A surface Hf atom (bonded to 5 O, and to F of the adsorbate; 1.0 Å below the adsorbate-free surface's top heavy atom) beside the adsorbed product of the step MoF6 → MoF5* + F* on clean (-111)-oriented monoclinic HfO2 surface (surface coverage 0.76 nm⁻²) was studied in r²SCAN+rVV10 (remark: the product may have lower forms), where its Hf-O bond length (min) equals 2.02 Å, its largest bonded Hf–O distance equals 2.16 Å and its length of the Hf-F bond to the adsorbed species equals 2.13 Å.
Within DD-r²SCAN, Os on Ga's site in InGaZnO4 (P2/m) (with its cations ordered, in its lowest form at each charge) (remark: the spin is unsure; not checked against measurements) is found to have a relaxation volume in charge state +1 with the Fermi level at the valence band maximum of 6.8 Å³, a charge-state +1 relaxation volume, Fermi level pinned to the conduction band edge of 10.5 Å³, a formation energy shift per percent of tensile biaxial (001) strain, q = +1, at E_F = E_V of 17 meV/% and a strain derivative of the defect formation energy under uniaxial tension along [100], charge state +1, Fermi level at the VBM of 5 meV/%.
Within r²SCAN+rVV10, a gain peak (mostly the antisymmetric Si-O stretch of O bonded to two Si) in the infrared difference spectrum (after less before, reacting groups only, field normal to the surface, 20 cm-1 line width) of the step O-H* + Si2Cl6 → O-Si(SiCl3)Cl2* + HCl (SiCl3 = trichlorosilyl) on amorphous SiO2 surface with 4.1 OH groups per nm² (supercell cross-section 1.5 nm²) (remark: not checked against measurements; one small patch, and a learned potential made the glass; the product may have lower forms) is found to have an IR band strength gained per cell, quoted for a single line with the same peak height of 330 km/mol.